1. interstitial O near the interface of ZrO2/SiO2 on Si(001), 1.5 Å into the amorphous SiO2 from interface 3, the second interface of SiO2 with ZrO2, bonded to 1 O + 1 Si at charge 0, bonded to 2 Si at charge -2: HISS (remark: one site in one model; one charge is only metastable; not converged with the cell's size; the same calculation in HSE06 missed its lab check) transition level above valence band of Si (0/-2) -0.61 eV, transition level above valence band of Si (-1/-2) -1.26 eV
2. [Mn(C₁₀H₁₂N₂O₈)(H₂O)]²⁻ dissolved in water, pentagonal bipyramidal, sextet, ligand bound by 2 amine N and 4 carboxyl O; ligand, in any protonation state: ethylenediaminetetraacetate: B3LYP-D4/C-PCM with 12 explicit outer waters mean bond length from Mn to the ligand's carboxyl O 2.224 Å, mean bond length from Mn to the ligand's amine N 2.436 Å, mean bond length from Mn to water 2.291 Å, number of hydrogen bonds donated to the outer waters 1, number of hydrogen bonds accepted from the outer waters 12
3. rutile tin(IV) oxide (P4₂/mnm), N at the O position, net spin 1 μB at charge +4 and 2 μB at charge +3, in a metastable form at charge +4: HISS (remark: it has rearranged away from the named sites; the same atoms are lower as another defect; one charge is never the lowest (negative U); an unsure charge correction) mass-weighted displacement ΔQ between the charge states (+4/+3) 6.52 amu^½ Å, largest displacement of an atom between the charge states (+4/+3) 0.66 Å
4. O/Pt(111) adlayer, 10.6 O atoms/nm²: RPBE on rescaled rev-vdW-DF2 geometries (remark: the same calculation in rev-vdW-DF2 missed its lab check on pure metals; the layer reconstructs the surface, and other reconstructions may be lower) mean adsorption energy per O atom (O taken from gaseous H2O minus H2, negative if exothermic) 1.82 eV
5. amorphous In-Ga mixed oxide with a molar In-to-Ga ratio of 1:5, O atom (bonded to 3 Ga at 1.90 to 1.92 Å), defect-free, quenched sample 5: LAK on r²SCAN geometries (remark: such values missed their lab check; a learned potential made the glass) quadrupole coupling C_Q of ¹⁷O 4.98 MHz
6. fluorinated m-HfO₂(1̄11) at a coverage of 18.3 F atoms nm⁻², N atom (bonded to 2 C and Si, and to Hf of the surface; one of 2 alike) of intact adsorbed SiH(NMe2)3, coverage 0.76 per nm²: PBEsol ΔSCF on r²SCAN+rVV10 geometries (remark: not checked against measurements; the surface is metastable, as it has a lower form; a bond of the surface opens) core-level N 1s binding-energy shift (relative to N bonded to 2 C and Si in gaseous SiH(NMe2)3) 2.73 eV
7. diamond cubic elemental silicon, substitutional W dopant, charge -1, spin 1/2, about D2d symmetry, nucleus: Si with 4 Si at 2.36 Å, 6.66 Å from the atom with the most spin, mean of 8 alike: HSE06 hybrid DFT (remark: the isotropic part lacks core polarization) isotropic ²⁹Si hyperfine coupling a 1.60 MHz, axial ²⁹Si hyperfine coupling b (A∥ = a + 2b) 0.04 MHz
8. a single Cr adatom on monolayer WS2: r²SCAN+rVV10 distance to the nearest S atom (at its lowest site) 2.48 Å, height above the clean surface's outermost atom (at its lowest site) 1.67 Å, Bader charge (at its lowest site) 0.60 e, magnitude of its Hirshfeld spin moment (at its lowest site) 4.84 μB
9. cluster of 6 indium atoms on an octahedrally coordinated (1T) PtSe₂ monolayer, lowest form found, unreacted with the surface: HSE06+D3(BJ)//r²SCAN+rVV10 (remark: the same calculation in r2SCAN+rVV10 missed its lab check; the program warned about an electronic state) binding energy per atom against isolated adatoms (positive if bound) 0.30 eV, binding energy per atom against free atoms (positive if bound) 2.13 eV, energy to split into adsorbed clusters of 4 and 2 atoms 0.85 eV
10. amorphous In-Ga mixed oxide with a molar In-to-Ga ratio of 1:2, O atom (bonded to 2 In and 2 Ga; 3.29 Å from the defect) at interstitial H (charge -1; as a hydroxyl; nearest metals Ga at 2.4 Å, In at 2.6 Å, Ga at 2.7 Å, Ga at 2.8 Å and Ga at 3.1 Å): r2SCAN meta-GGA (remark: such values missed their lab check; a learned potential made the glass; metals trap two of the electrons, and in HSE06 such forms are almost never as stable as charge +1; includes a lasting rearrangement of the glass) quadrupole coupling C_Q of ¹⁷O -3.44 MHz, field-gradient asymmetry η 0.62
11. amorphous In-Zn oxide (In:Zn = 2:1), O atom (of a hydroxyl; neighbours In at 2.07 Å (which has 5 O), In at 2.15 Å (6 O); H at 0.989 Å; 0.99 Å from the defect) at interstitial H (charge +1; as a hydroxyl; nearest metals Zn at 2.4 Å, In at 2.6 Å, In at 2.7 Å, In at 2.7 Å and Zn at 3.0 Å), 1 eV broadening, energy scale calibrated to ZnO's measured peak: r²SCAN with half a core hole (remark: not checked against measurements; a learned potential made the glass; includes a lasting rearrangement of the glass) peak cross-section of the O K-edge absorption (1st of 2 peaks) 0.83 Mb, peak cross-section of the O K-edge absorption (2nd of 2 peaks) 1.35 Mb
12. the reaction SiH3N(CH3)2* → N(CH3)2* + SiH3* on Si-terminated tetragonal MoSi2(112) precovered with 16.9 Si per nm², 1.24 nm² cell: rev-vdW-DF2 (remark: the layer has a lower arrangement that the search missed; the surface itself rearranges; the layer rearranges into a lower form than its reference) N-Si distance in the transition state (breaking bond) 2.31 Å, magnitude of the transition state's imaginary frequency (rigid slab) 181 cm-1, net Bader charge on the adsorbate in the transition state -0.36 e, zero-point correction to the forward barrier -0.05 eV
13. an extra Y atom in amorphous Ru50Zr50, relaxed from the largest voids, mean over sites: RPBE on r²SCAN geometries (remark: the same calculation in r2SCAN missed its lab check; a learned potential made the glass; single hops understate the barrier to diffusion) barrier of the easiest single hop 1.48 eV
14. orthorhombic (oIII, Pca2_1) ZrO₂ with 1.56% of its oxygen sites left vacant without charge compensation, (111) film at -2% biaxial strain, Zr32O63 cell, uniform polarization reversal with oxygen crossing the cation planes, through Pbcm: DFT-LDA (remark: the same calculation in r2SCAN+rVV10 missed its lab check; real films switch at far lower fields) intrinsic coercive field from the path's steepest slope (forward) 13.0 MV/cm, intrinsic coercive field from the path's steepest slope (backward) 13.9 MV/cm
15. gas-phase insertion MoCp2Cl2 + SiH2 → Mo(SiH2Cl)Cp2Cl: ωB97M-V//ωB97X-D3(BJ) (remark: spin-contaminated) Eckart tunneling factor at the highest transition state (100 °C) 1, Eckart tunneling factor at the highest transition state (200 °C) 1, Eckart tunneling factor at the highest transition state (300 °C) 1, Eckart tunneling factor at the highest transition state (400 °C) 1
16. Mg:Hf₀.₅Zr₀.₅O₂ in the antipolar Pbca phase, 6.25 cation% Mg, with compensating V_O on 3.12% of O sites, clamped to the polar phase's (001) plane at 0% biaxial strain, in its own lowest orientation, one quasi-random Hf15Zr15Mg2O62 cell: GGA-PBEsol (remark: not checked against measurements) energy relative to the polar Pca21 film -9.6 meV per formula unit